[r²SCAN] Zr₃Fe₂Co (P4/mmm): fractional change in magnetic moment per fractional change in volume = 5.63, modulus of hydrostatic compression = 75.3 GPa
[r2SCAN+rVV10] 2H-NbTe₂: fractional change in magnetic moment per fractional change in volume = 2.62